First-principles data

At the HSE06 hybrid DFT level, tetragonal YTi<sub>2</sub>Ru<sub>3</sub> in P4/mmm, no. 123 shows an elastic constant C33 of 357.0 GPa, an elastic constant C44 of 73.21 GPa, a Poisson's ratio (Hill average) of 0.287, a longitudinal speed of sound in a polycrystal of 6.095 km/s, a transverse speed of sound in a polycrystal of 3.332 km/s and an elastic Debye temperature of 440.6 K.

At the HSE06 hybrid DFT level, tetragonal ZnAgVO<sub>4</sub> in I-4, no. 82 shows a calculated band gap of 3.76 eV.